At the PBEsol+DMFT level, substitutional technetium on the rhenium site in trigonal NiRe2O8 (space group P-3m1, trigonal) (substitution level 1/6) shows a largest lasting moment of a d shell in the paramagnet of 1.806 μB and a largest instantaneous moment of a d shell of 1.873 μB.
At the PBEsol level, the (100) surface of ZrTiGeSi3 (space group C2) (4.3 Å film) shows a work function of 4.1 eV.
According to v2-sregTM, the tetragonal ErSF (100) surface (space group P4/nmm, tetragonal) (film 3.7 angstroms in thickness) (remark: not the ground state) has an electron affinity of 5.6 eV.
According to HISS, the tetragonal LuPb2 (100) surface (space group I4/mmm, tetragonal) (film 11.5 angstroms in thickness) has a work function of 3.6 eV.
At the r2SCAN level, the (010) surface of CaMn2Bi2 (space group P21/m) (6.1 Å film) (remark: not the ground state) shows a net moment of 1.5 μB/atom.
According to PBEsol, KNaPdS2 (space group Cmc21) has a lowest optical phonon at the zone centre (negative if imaginary) of 50.62 cm⁻¹.
According to AM05, a (11-20) film of Ca2Mg2Cu (about 8 Å thick (on the ordered crystal's own axes), with Li for the outermost Ca) has a computed band gap of 0.0 eV.
At the r2SCAN level, tetragonal ScNb2Si2 (space group P4/mbm, tetragonal) shows a lattice constant a of 6.898 Å and a lattice constant c of 3.455 Å.
According to r2SCAN, MgCd2STeSe (space group C2/c) (remark: doubtful: the cell and its end members may not have kept one structure) has an energy of mixing from MgCd2SSe2 and MgCd2STe2 in the Immm structure of 9.142 meV/atom.
At the PET-OMat-S (machine-learned potential) level, Re substituting for Mn in NbMnRu2 (space group P4/mmm) (1 in 8) shows a substitution energy of 1.0 eV.
According to PBEsol+DMFT, the (110) surface of Ti2MnFe (space group Fm-3m) (4.1 Å film) has a largest lasting moment of a d shell in the paramagnet of 2.452 μB and a largest instantaneous moment of a d shell of 2.929 μB.
At the WC level, the (010) surface of Y2PdAuAl4 (space group Amm2) (10.9 Å film) shows a density of states within about 0.2 eV of the Fermi level of 0.435 states/eV per atom.